Task: estimate the r²SCAN+rVV10 shifted to the HSE06 gap result for Na3UGe2Te6 in C2/m.
Answer: calculated absorption edge offset above E_g 0.13 eV, direct absorption onset at α = 10 μm⁻¹ 1.58 eV, absorption coefficient at 589 nm from direct transitions 19 per μm and limiting efficiency of a 0.5-micrometre-thick solar cell based on the direct absorption spectrum 26.3 %

Task: estimate the r²SCAN+U result for RbInNpCl6 in P42nm.
Answer: V/N 37.5 Å3/atom

Q: What does r²SCAN+rVV10 give for Ca3N in P63/mcm?
A: The nearest-neighbour Ca–N distance is 2.40 Å.

Q: What does DFT (r2SCAN) give for Al2(SeO3)3 in P63/m?
A: The Pugh ratio (K/G) is 1.61, the longitudinal acoustic velocity is 4.50 km s⁻¹, the speed of sound (transverse waves) is 2.62 km s⁻¹, the Debye sound velocity v_D is 2.91 km s⁻¹, the θ_Debye is 366 K and the minimum lattice thermal conductivity is 0.97 W/m·K.

Task: estimate the r²SCAN+rVV10 result for K2ScPuS4 in P2/m.
Answer: electron effective mass along the b axis 5.3 m0 and electron effective mass along [100] 8.8 m0

Task: estimate the DFT (r2SCAN) result for Cu3MnS4 in Pmn21.
Answer: V/N 18.4 Å3/atom

Task: estimate the r²SCAN+rVV10 result for C14H28N2O8 in P-1.
Answer: E above hull 112 meV per atom, atomization energy per atom 4.43 eV per atom and density ρ 1.47 g cm⁻³

Task: estimate the DFT (r2SCAN) result for Pt2Zn3 in Fdd2.
Answer: Zn–Zn nearest-neighbor distance 2.58 Å and nearest-neighbour Pt–Zn distance 2.60 Å

Q: What does DFT (r2SCAN) give for NiPd5Zn4 in P4/mmm?
A: The E_form is -0.47 eV per atom.

Q: What does r²SCAN+rVV10 shifted to the HSE06 gap give for C6H7NO2 in P-1?
A: The RI (long-wavelength limit) is 1.72, the high-frequency dielectric constant ε_∞ is 2.95, the real part of the complex refractive index at 589 nm is 1.75, the long-wavelength birefringence is 0.290, the birefringence at 589 nm is 0.317 and the Abbe coefficient is 32.

Q: What does r²SCAN+U give for Na2NiV2O4F6·2H2O in P21/c?
A: The Pugh ratio (K/G) is 1.88, the longitudinal acoustic velocity is 5.20 km s⁻¹, the speed of sound (transverse waves) is 2.90 km s⁻¹, the Debye sound velocity v_D is 3.23 km s⁻¹, the θ_Debye is 440 K and the minimum lattice thermal conductivity is 1.3 W/m·K.

Task: estimate the DFT (r2SCAN) result for Pd2ZnAl2 in P4/mbm.
Answer: reflectivity for light of wavelength 450 nm 61 %, reflectivity for light of wavelength 550 nm 63 %, reflectivity for light of wavelength 633 nm 58 % and reflectivity for light of wavelength 650 nm 57 %

Q: What does DFT (r2SCAN) give for Sc3Ru3Ge2B in P-62m?
A: The n(Sc 3d) per atom summed over filled states is 1.9, the occupied Sc 3d band center relative to the Fermi level is -2.17 eV, the n(Ru 4d) per atom summed over filled states is 7.3, the occupied Ru 4d band center relative to the Fermi level is -2.23 eV, the n(Ge 4s) per atom summed over filled states is 1.4 and the occupied Ge 4s band center relative to the Fermi level is -8.96 eV.

Q: What does DFT (r2SCAN) give for Hf4Co3Al16 in P4/mmm?
A: The unscreened Drude plasma frequency ħω_p is 3.25 eV, the lowest principal unscreened plasma frequency is 2.21 eV, the lowest-energy plasmon is 16.73 eV, the solar absorptance α_s (opaque) is 43 %, the light transmittance τ_v of a 10 nm layer is 22 % and the hyperbolic bandwidth is 0.00 eV.

Task: estimate the DFT (r2SCAN) result for CaMnN2 in Pnma.
Answer: n(Mn 3d) per atom summed over filled states 5.3, occupied Mn 3d band center relative to the Fermi level -3.76 eV, n(N 2p) per atom summed over filled states 4.3 and occupied N 2p band center relative to the Fermi level -4.15 eV

Task: estimate the DFT (r2SCAN) result for Hf3IrN in Cmcm.
Answer: bulk modulus K 201 GPa

Task: estimate the DFT (r2SCAN) result for CrPaSe4 in C2/c.
Answer: onset of opposite-spin states below the top of the valence band 0.32 eV and conduction band edge splitting ΔE_c between spin channels 0.44 eV

Q: What does DFT (r2SCAN) give for ZrSiP2 in Pm?
A: The avg. Bader vol. (Zr) is 13.1 Å³, the avg. Bader vol. (Si) is 11.5 Å³ and the avg. Bader vol. (P) is 21.7 Å³.

Q: What does r²SCAN + SOC give for Ba3SrP2N6 in P-3m1?
A: The VB spin splitting is 0.00 meV, the valence-band spin-splitting coefficient α is 0.00 eV Å, the magnitude of the conduction-band spin splitting is 0.00 meV and the spin-splitting parameter α of the conduction band is 0.00 eV Å.

Task: estimate the DFT (r2SCAN) result for CuAgZn6 in Pmm2.
Answer: bulk modulus K 108 GPa

Task: estimate the DFT (r2SCAN) result for double perovskite Sr2EuSbO6.
Answer: magnetic moment at the Eu site 5.91 Bohr magnetons

Q: What does DFT (r2SCAN) give for Ag3RuO3F3 in R3?
A: The nearest-neighbour Ru–O distance is 1.80 Å, the nearest-neighbour Ru–F distance is 2.06 Å, the nearest-neighbour Ag–O distance is 2.25 Å and the nearest-neighbour Ag–F distance is 2.34 Å.

Task: estimate the DFT (r2SCAN) result for NbW5 in Cmmm.
Answer: modulus of elasticity in shear 138 GPa, Young's modulus 359 GPa, Poisson's ratio 0.30, density ρ 17.3 g cm⁻³, bulk modulus (K) 294 GPa and Ranganathan–Ostoja-Starzewski anisotropy index 0.08

Task: estimate the DFT (r2SCAN) result for Na3SmY2S6 in C2/m.
Answer: VB1–VB2 splitting 0.00 eV

Task: estimate the DFT (r2SCAN) result for HgAlIO6 in P-31c.
Answer: V/N 12.2 Å3/atom

Task: estimate the r²SCAN+rVV10 shifted to the HSE06 gap result for Sr6As2PI3 in C2/m.
Answer: RI (long-wavelength limit) 2.33, high-frequency dielectric constant ε_∞ 5.41, real part of the complex refractive index at 589 nm 2.60, long-wavelength birefringence 0.003, birefringence at 589 nm 0.066 and direct absorption onset at α = 1 μm⁻¹ 2.31 eV

Task: estimate the r²SCAN+rVV10 result for Co2PdTa4S12 in C2/m.
Answer: avg. Bader vol. (Co) 10.2 Å³, avg. Bader vol. (Pd) 17.2 Å³, avg. Bader vol. (Ta) 11.7 Å³ and avg. Bader vol. (S) 22.9 Å³

Task: estimate the DFT (r2SCAN) result for Ti4V3Mo4 in C2/m.
Answer: ρ × λ (worst axis) 25.3 ×10⁻¹⁶ Ω m²

Q: What does r²SCAN+rVV10 give for Cs3Ta2Ni3S8 in C2?
A: The magnetic moment is 0.19 μ_B/atom.

Task: estimate the DFT (r2SCAN) result for NbPd9Sb2 in P4/mmm.
Answer: interband imaginary permittivity ε″ at 3 eV 17 and interband imaginary permittivity ε″ at 5 eV 7.1

Task: estimate the r²SCAN+U result for Cd2CoNpO6 in P21/c.
Answer: m_h at 6° to the (001) plane normal 2.0 m0, m_h* (6° from a) 2.9 m0 and m_h* along b 3.6 m0

Task: estimate the DFT (r2SCAN) result for Ti6SiSb2 in P-62m.
Answer: wavelength at the reflectance minimum 480 nm and reflectance at the dip 42 %